Simulation summary

GGA-PBEsol run on trigonal EuTiSbO₆ [No. 149] finished: Hubbard-I f-to-conduction-band excitation energy = 8.0 eV